{"formula": "Li3PO2F4", "sg": "Ama2", "xc": "DFT-HSE06", "computed least direct gap [eV]": 8.42, "density [g/cm³]": 2.13, "energy above competing phases [meV/atom]": 39}
{"formula": "Au3Lu5Na2O10", "sg": "#166", "xc": "DFT-r2SCAN", "energy of formation [eV/atom]": -2.67}
{"formula": "OsP3", "sg": "#2", "xc": "DFT-r2SCAN", "energy of formation [eV/atom]": -0.54}
{"formula": "HoCrB4", "sg": "Cmmm", "xc": "DFT-PBE", "density [g/cm³]": 7.44, "energy above competing phases [meV/atom]": 6, "states at Fermi level [per eV per atom]": 0.05}